Computed values

Crystal	Case	Functional	Remark	Energy of the final state relative to the initial state [eV]
dangling bond on an As atom bonded to two Ga atoms and one In atom close to the In$_{0.5}$Ga$_{0.5}$As(110)/Al$_{2}$O$_{3}$ interface	1.0 Å into the In0.5Ga0.5As from interface 1, the upper (110) face of In0.5Ga0.5As against Al2O3, total charge 0, reaction: As• + H2O → As-OH + H	HSE06 hybrid DFT	one path at one site in one model; the released atom ends up bonded, not free; an end point may not be fully relaxed; the path dips below its start; not checked against measurements	1.19